First-principles data

| Compound | Functional | hcp−fcc hollow-site energy difference [eV] |
|---|---|---|
| isolated W adatom on Au(111) under 1.5% biaxial compressive strain | r2SCAN+rVV10 | 0.047 |